DFT results

Compound & Symmetry & System & Functional & BSE refractive index at 589 nm & experimental value \\
\hline
orthorhombic hafnium oxide (HfO$_2$) & Pca2$_1$, No. 29 & uniaxial ε_[010] = -3%, ε$_⊥$ = 0 & HSE06+BSE & 2.255 & unstrained HfO2 (phase not stated): refractive index = 1.95 (infrared) \\
BaSrCl4 & P4/mmm & - & HSE06+BSE & 1.866 & - \\
monoclinic ordered Ga$_{0.25}$Al$_{0.75}$N & C2/m, No. 12 & -1.5% (001) biaxial strain, out-of-plane dimension fixed & HSE06+BSE & 2.372 & - \\
cubic Cs$_2$SrCaH$_6$ & Fm$\bar{3}$m, No. 225 & - & HSE06+BSE & 2.111 & - \\
monoclinic BaSiP$_2$O$_8$ & C2/m, No. 12 & - & G0W0+BSE & 1.677 & - \\
CrVO4-type gallium phosphate & Cmcm, No. 63 & lattice fixed to that of AlPO$_4$ & HSE06+BSE & 1.764 & unstrained GaPO4 (cristobalite type): refractive index = 1.56 (at 589 nm) \\
orthorhombic strontium stannate (SrSnO$_3$) & Cmcm, No. 63 & - & G0W0+BSE & 1.987 & - \\
pyrochlore lutetium titanate & - & at 3 GPa & HSE06+BSE & 2.427 & - \\
SnGeO4 & I-4m2 & -2.4% biaxial strain in the (001) plane & G0W0+BSE & 1.919 & - \\
monoclinic NaAlSe$_2$ & C2/c, No. 15 & - & HSE06+BSE & 2.458 & - \\
K2NiF4-type dicalcium silicate & - & uniaxial [110] strain of +2.4% & HSE06+BSE & 1.965 & unstrained Ca2SiO4 (β (larnite), P21/c): refractive index = 1.715 (at 589 nm) \\
rhombohedral ordered Mg$_{0.5}$Hg$_{0.5}$S & R$\bar{3}$m, No. 166 & +1% (0001) biaxial strain, out-of-plane dimension fixed & HSE06+BSE & 2.692 & - \\
trigonal Ba$_2$H$_3$Br & P$\bar{3}$m1, No. 164 & applied [11$\bar{2}$0]–[1$\bar{1}$00] shear of +4.5% & G0W0+BSE & 2.170 & - \\
trigonal YAsO$_2$S & P3m1, No. 156 & - & HSE06+BSE & 2.979 & - \\
tetragonal calcium selenogallate (CaGa$_2$Se$_4$) & I422, No. 97 & - & HSE06+BSE & 2.815 & - \\
ZnInAlS4 & I-4 & - & HSE06+BSE & 2.551 & - \\